Computed values

[HSE06@PBE] (11-20)-oriented trigonal GaAl2Sb3 surface in P3m1, 8.8 Å thick film: ionization energy = 5.06 eV
[AM05] orthorhombic MgSiN2 in Pna21, (100) surface, 13.2 Å film: ionization energy = 4.58 eV
[PBE+D3(BJ)] (010)-oriented orthorhombic Ba2AlSb surface in Amm2, 5.2 Å thick film: ionization energy = 2.21 eV
[DFT-LDA] (11-20)-oriented 2H-Si0.5Ge0.5 surface, hydrogen-terminated film, 5.9 Å thick: ionization energy = 5.19 eV
[DFT (PBEsol)] (11-20)-oriented trigonal MgCdZnO3 surface in P3m1, 7.7 Å thick film: ionization energy = 5.21 eV
[HSE06@PBE] (11-20)-oriented wurtzite MgSe surface, 6.3 Å thick film: ionization energy = 6.77 eV
[PW91] (110)-oriented orthorhombic Zn3SO2 surface in Cmc21, 15.5 Å thick film: ionization energy = 6.46 eV
[DFT (PBEsol)] (11-20)-oriented trigonal Zn3SeTe2 surface in P3m1, 8.4 Å thick film: ionization energy = 5.33 eV
[DFT (PBEsol)] (11-20)-oriented α-GeTe surface in R3m, 8.3 Å thick film: ionization energy = 4.61 eV
[HSE06@PBE] (010)-oriented orthorhombic ordered In0.5Al0.5N surface in Pmc21, 17.3 Å thick film: ionization energy = 6.04 eV
[DFT (PBEsol)] (100)-oriented orthorhombic KO3Cl surface in Pnma, 6.9 Å thick film: ionization energy = 6.58 eV
[HSE06@PBE] stishovite (SiO2) in P42/mnm, (001) surface, 6.7 Å film: ionization energy = 8.26 eV; vs measured: SiO2 (amorphous): ionisation energy = 9.4 eV
[revPBE] (001)-oriented rutile SnO2 surface in P42/mnm, 4.8 Å thick film: ionization energy = 5.82 eV; vs measured: SnO2 (P42/mnm): ionisation energy = 8.6 eV
[DFT (PBE)] (100)-oriented PbFCl-type YOCl surface, 7.8 Å thick film: ionization energy = 6.20 eV
[DFT (r2SCAN)] Al4TeSeS2, 2D sheet (remark: doubtful): ionization energy = 5.64 eV
[HSE06@PBE] (10-10)-oriented hexagonal ZrSiC2 surface in P63mc, 8.6 Å thick film: ionization energy = 3.44 eV
[DFT (PBEsol)] SiC in Ama2, (100) surface, 8.6 Å film: ionization energy = 5.04 eV; vs measured: SiC (cubic, F-43m): ionisation energy = 7 eV (photoemission threshold)
[DFT (PBE)] (001)-oriented alpha-cristobalite GeO2 surface, 7.2 Å thick film: ionization energy = 8.03 eV
[PBE0] trigonal ordered InSe0.5S0.5 in P-3m1, 2D sheet, N = 2 layers: ionization energy = 6.79 eV
[DFT (PBE)] (11-20)-oriented rhombohedral ZnSiPAs surface in R3m, 3.9 Å thick film: ionization energy = 4.87 eV
[DFT (r2SCAN)] hexagonal In2SbI in P63mc, 2D sheet, N = 2 layers (remark: doubtful): ionization energy = 4.23 eV
[HSE06@PBE] rhombohedral SnBiSbTe4 in R3m, 2D sheet, N = 2 layers (remark: doubtful): ionization energy = 4.97 eV
[DFT (PBEsol)] (010)-oriented monoclinic ordered Ge0.5Si0.5O2 surface in P21/c, 4.3 Å thick film: ionization energy = 8.69 eV
[optB88-vdW] SrS, (110) film, about 8 Å thick: ionization energy = 4.40 eV